Crystal	Case	Theory	Remark	Result
AlAs (F-43m) at a substitutional O doping level of 6.8×10²⁰ cm⁻³ (As-site dopant fraction x = 3.12%)	neutral impurities periodically arranged on sites of 3m symmetry, undoped crystal's r2SCAN cell dimensions, no spin-orbit interaction	HSE06 on r2SCAN geometries	not checked against measurements	calculated band gap of the undoped host 2.086 eV
SnO2 (P42/mnm) with Pb on 2.08% of the Sn sites (5.7×10²⁰ cm⁻³)	periodic array of neutral dopants, at the undoped r2SCAN lattice, no spin-orbit coupling	r2SCAN meta-GGA	not checked against measurements	calculated band gap of the undoped host 1.787 eV; calculated gap between the doped cell's filled and empty bands (at the sampled k-points) 1.726 eV
cubic diamond (Fd-3m) with 3.12% substitution of C by Ge (dopant density 5.5×10²¹ cm⁻³)	non-SOC calculation, ordered array of neutral impurities, host at its undoped r2SCAN lattice constants	TASK on r2SCAN geometries	not checked against measurements	calculated band gap of the undoped host 4.302 eV; calculated gap between the doped cell's filled and empty bands (at the sampled k-points) 3.957 eV
AlP (F-43m) at a substitutional Cd doping level of 7.6×10²⁰ cm⁻³ (Al-site dopant fraction x = 3.12%)	non-SOC calculation, ordered array of neutral impurities, host at its undoped r2SCAN lattice constants	HSE06 on r2SCAN geometries	not checked against measurements	calculated band gap of the undoped host 2.285 eV
AlSb (F-43m) at a substitutional Mg doping level of 5.4×10²⁰ cm⁻³ (Al-site dopant fraction x = 3.12%)	periodically repeated neutral impurity, at the pure host's r2SCAN+rVV10 lattice constants, SOC not included	r2SCAN meta-GGA	not checked against measurements	calculated band gap of the undoped host 1.469 eV
heavily Mn-doped In₂O₃ (Ia-3) with 3.12% substitution on the In sublattice (9.5×10²⁰ cm⁻³)	neutral dopant in a periodic supercell, site coordinated by 6 O, undoped r2SCAN lattice parameters, site symmetry 2, without SOC	LAK on r2SCAN geometries	not checked against measurements	calculated band gap of the undoped host 1.913 eV
GaN (P63mc) with Sc on 6.25% of the Ga sites (2.7×10²¹ cm⁻³)	periodic array of neutral dopants, at the undoped r2SCAN lattice, no spin-orbit coupling	r2SCAN meta-GGA	not checked against measurements	calculated band gap of the undoped host 2.327 eV; calculated gap between the doped cell's filled and empty bands (at the sampled k-points) 2.532 eV
cubic BN (F-43m) doped with Ge on 3.12% of the N sites (2.7×10²¹ cm⁻³)	neutral impurities periodically arranged on sites of 3m symmetry, undoped crystal's r2SCAN cell dimensions, no spin-orbit interaction	HSE06 on r2SCAN geometries	not checked against measurements	calculated band gap of the undoped host 5.785 eV
BAs (F-43m) at a substitutional Sn doping level of 5.7×10²⁰ cm⁻³ (B-site dopant fraction x = 1.56%)	non-SOC calculation, ordered array of neutral impurities, host at its undoped r2SCAN lattice constants	TASK on r2SCAN geometries	not checked against measurements	calculated band gap of the undoped host 1.574 eV
γ-InSe (R3m) with Cd on 3.12% of the In sites (5.3×10²⁰ cm⁻³)	bulk layered crystal, periodic array of neutral dopants, site beside 3 Se and 1 In (in its layer's lower half, along z), at the undoped r2SCAN+rVV10 lattice, site symmetry 3m, no spin-orbit coupling	HSE06 on r2SCAN+rVV10 geometries	not checked against measurements	calculated band gap of the undoped host 1.118 eV
Si₃Ge (P-4m2) at a substitutional Tl doping level of 1.5×10²¹/cm³ (4.17% of Si positions)	ordered alloy, charge-neutral dopants repeated periodically, Si_2Ge_2-coordinated site, cell at the pristine-host r2SCAN lattice, site symmetry mm2 (C2v), spin-orbit omitted	HSE06 on r2SCAN geometries	not checked against measurements	calculated band gap of the undoped host 0.905 eV
rhombohedral InGaZnO₄ (R3m) with Sc substituting for 11.1% of the Ga (1.4×10²¹ dopants per cm³)	ordered uncharged dopants in a crystal with separate gallium and zinc layers, r2SCAN-optimized lattice of the undoped material, spin-orbit effects ignored	LAK on r2SCAN geometries	not checked against measurements	calculated band gap of the undoped host 1.981 eV; calculated gap between the doped cell's filled and empty bands (at the sampled k-points) 2.105 eV
In2O3 (Ia-3) with Sc on 1.56% of the In sites (4.8×10²⁰ cm⁻³)	periodic array of neutral dopants, site beside 6 O, at the undoped r2SCAN lattice, site symmetry 2, no spin-orbit coupling	r2SCAN meta-GGA	not checked against measurements	calculated band gap of the undoped host 1.647 eV
Si3Ge (P-4m2) with Ga on 0.694% of the Si sites (2.5×10²⁰ cm⁻³)	ordered alloy, periodic array of neutral dopants, site beside 2 Si and 2 Ge, at the undoped r2SCAN lattice, site symmetry mm2, no spin-orbit coupling	TASK on r2SCAN geometries	not checked against measurements	calculated band gap of the undoped host 0.756 eV
GaAs (F-43m) at a substitutional Y doping level of 3.4×10²⁰ cm⁻³ (Ga-site dopant fraction x = 1.56%)	non-SOC calculation, ordered array of neutral impurities, host at its undoped r2SCAN lattice constants	TASK on r2SCAN geometries	not checked against measurements	calculated band gap of the undoped host 1.543 eV; calculated gap between the doped cell's filled and empty bands (at the sampled k-points) 1.581 eV
2H-MoS2 (P63/mmc) with V on 3.12% of the Mo sites (5.8×10²⁰ cm⁻³)	bulk layered crystal, periodic array of neutral dopants, at the undoped r2SCAN+rVV10 lattice, no spin-orbit coupling	LAK on r2SCAN+rVV10 geometries	not checked against measurements	calculated band gap of the undoped host 1.080 eV
BAs (F-43m) at a substitutional Si doping level of 5.7×10²⁰ cm⁻³ (B-site dopant fraction x = 1.56%)	non-SOC calculation, ordered array of neutral impurities, host at its undoped r2SCAN lattice constants	TASK on r2SCAN geometries	not checked against measurements	calculated band gap of the undoped host 1.574 eV
GaAlAs2 (P-4m2) with C on 6.25% of the As sites (1.4×10²¹ cm⁻³)	ordered alloy, periodic array of neutral dopants, at the undoped r2SCAN lattice, no spin-orbit coupling	r2SCAN meta-GGA	not checked against measurements	calculated band gap of the undoped host 1.448 eV
cubic diamond (Fd-3m) with 0.781% substitution of C by Al (dopant density 1.4×10²¹ cm⁻³)	non-SOC calculation, ordered array of neutral impurities, host at its undoped r2SCAN lattice constants	HSE06 on r2SCAN geometries	not checked against measurements	calculated band gap of the undoped host 5.295 eV
2H-MoS2 (P63/mmc) with P on 1.56% of the S sites (5.8×10²⁰ cm⁻³)	bulk layered crystal, periodic array of neutral dopants, at the undoped r2SCAN+rVV10 lattice, no spin-orbit coupling	TASK on r2SCAN+rVV10 geometries	not checked against measurements; the band edge that is followed isn't the host's outermost in this method	calculated band gap of the undoped host 1.225 eV
hexagonal InN (P63mc) in which C substitutes for 2.78% of the In (dopant concentration 8.9×10²⁰ cm⁻³)	periodic neutral dopants, r2SCAN lattice of the undoped material, dopant site symmetry m, SOC not included	LAK on r2SCAN geometries	not checked against measurements	calculated band gap of the undoped host 0.349 eV
diamond (Fd-3m) with N on 3.12% of the C sites (5.5×10²¹ cm⁻³)	periodic array of neutral dopants, at the undoped r2SCAN lattice, site symmetry 3m, no spin-orbit coupling	HSE06 on r2SCAN geometries	not checked against measurements	calculated band gap of the undoped host 5.296 eV; calculated gap between the doped cell's filled and empty bands (at the sampled k-points) 1.716 eV
Si-substituted Zn₂SnO₄ (P₄₁₂₂) (3.12% Zn-site substitution, [Si] = 7.7×10²⁰ cm⁻³)	neutral dopant in a periodic supercell, site coordinated by 4 O, undoped r2SCAN lattice parameters, site symmetry 2, without SOC	r2SCAN meta-GGA	not checked against measurements	calculated band gap of the undoped host 2.006 eV
4H-SiC (P63mc) with a substitutional Cd concentration of 3.0×10²¹/cm³ (6.25% of C lattice sites)	neutral dopant in a periodic supercell, hexagonal site with 4 Si neighbors, undoped r2SCAN lattice parameters, 3m site symmetry, without SOC	TASK on r2SCAN geometries	not checked against measurements	calculated band gap of the undoped host 2.955 eV